Calculations on wz-Ga0.75Sc0.25N with a cation-site La concentration of 16.7% (stress-free, Ga28Sc12La8N48 SQS supercell, one configuration, monodomain) with DFT-PBEsol (remark: not checked against measurements) yield a piezoelectric stress constant e33 of 1.74 C m⁻², a piezoelectric stress constant e31 of -0.59 C m⁻², a piezoelectric stress constant e15 of -0.46 C m⁻² and an e31,eff of a substrate-clamped thin film of -1.55 C m⁻².